cubic SrTiO3 (Pm-3m) with Cl on 2.08% of the O sites (1.0×10²¹ cm⁻³), periodic array of neutral dopants, at the undoped r2SCAN lattice, no spin-orbit coupling | HSE06 on r2SCAN geometries (remark: not checked against measurements; forms that distort the whole host were lower) | doping-induced shift of the lowest level of the split conduction band edge 0.004 eV | fraction of conduction-band-edge spectral weight in the lowest of the split levels 63 % | doping-induced energy shift of the second level from the bottom of the split CB edge manifold 0.061 eV | spectral weight of the second-lowest CBM-derived level 33 %
MgZnO₂ in space group Pmc2₁ with 3.12% Ge substitution on the Mg sublattice, 6.6×10²⁰ cm⁻³, non-SOC calculation, ordered alloy host at its undoped r2SCAN lattice constants, periodic neutral impurity array | LAK on r2SCAN geometries (remark: not checked against measurements) | doping-induced shift of the lowest level of the split conduction band edge -1.424 eV | fraction of conduction-band-edge spectral weight in the lowest of the split levels 15 % | doping-induced energy shift of the second level from the bottom of the split CB edge manifold 0.207 eV | spectral weight of the second-lowest CBM-derived level 83 %
Mo_Mg-doped MgZnO₂ (Pmc21) at 12.5% site fraction, 2.6×10²¹ Mo/cm³, ordered alloy, periodic array of neutral dopants, at the undoped r2SCAN lattice, site symmetry 1, no spin-orbit coupling | r²SCAN (remark: not checked against measurements; the host is distorted throughout the cell; another form is close in energy, and other methods may prefer it; the conduction band edge is ill-defined) | doping-induced shift of the lowest sublevel of the split conduction band edge (majority spin) -1.089 eV | spectral weight of the lowest level arising from conduction-band-edge splitting in the majority-spin channel 42 % | doping-induced shift of the second-lowest sublevel of the split conduction band edge (majority spin) 0.822 eV | majority-spin weight of the second-lowest level split from the CBM 34 %
3C-SiC:Ti (F-43m, [Ti] = 1.5×10²¹ cm⁻³, 3.12% of C sites), neutral dopants in a periodic supercell, lattice constants fixed at the undoped r2SCAN values, 3m site symmetry, without SOC | LAK on r2SCAN geometries (remark: not checked against measurements; the conduction band edge is ill-defined) | doping-induced shift of the lowest level of the split conduction band edge -1.055 eV | fraction of conduction-band-edge spectral weight in the lowest of the split levels 8 % | doping-induced energy shift of the second level from the bottom of the split CB edge manifold -0.728 eV | spectral weight of the second-lowest CBM-derived level 19 % | dopant-induced energy shift of the third-lowest level arising from conduction-band-edge splitting 0.139 eV | spectral weight of the third-lowest split conduction-band-edge level 54 %
heavily silicon-doped AlSb (F-43m, 1.1×10²¹ dopant atoms/cm³ on 6.25% of the aluminum sites), periodically repeated neutral impurity, at the pure host's r2SCAN+rVV10 lattice constants, SOC not included | LAK on r2SCAN geometries (remark: not checked against measurements; its carriers are neither clearly free nor bound; the conduction band edge is ill-defined) | doping-induced shift of the lowest sublevel of the split conduction band edge (majority spin) -0.278 eV | spectral weight of the lowest level arising from conduction-band-edge splitting in the majority-spin channel 40 % | doping-induced shift of the second-lowest sublevel of the split conduction band edge (majority spin) 0.041 eV | majority-spin weight of the second-lowest level split from the CBM 57 %